First-principles data

Compound	Space group	Method	Remark	Bulk modulus [GPa]
Rh3Cu	P4/mmm	PET-OMAD-S (machine-learned potential)	-	250
Hf3MoC4	Cmmm, orthorhombic	DFT-HSE06	-	277
BaCaZnAg	Amm2	PET-OMAD-S (machine-learned potential)	-	25
ScAgS2	P3m1, trigonal	SevenNet-0 (machine-learned potential)	-	62
Ba2CuAuO4	P4/mmm, tetragonal	DFT-PBEsol	-	76
InAl2NSb2	Cm	PET-OMat-S (machine-learned potential)	-	36
Cd2Si	Fm-3m, cubic	PET-OMAD-S (machine-learned potential)	-	64
Hf3TaCN3	P4/mmm, tetragonal	DFT-PBEsol	-	294
Ta3Ru2In3	P-62m, hexagonal	PET-MAD-S 1.6 (machine-learned potential)	-	156
Ba2SrZr3O9	P3m1, trigonal	rigid-ion Morse (force field)	doubtful	181
LaAuPb	P63mc	DFT-r2SCAN	-	68
Ca2V2O7	C2/m	DFT-PBEsol	-	78
Y6InBiO2	Fm-3m, cubic	DFT-PBEsol	-	86
Ba2AgO3	Immm, orthorhombic	MACE-MPA-0 (machine-learned potential)	-	73
BaRaPd2O6	P3m1	DFT-PBEsol	-	68
Ti3Pt2Si	P4/mmm, tetragonal	DFT-HSE06	-	192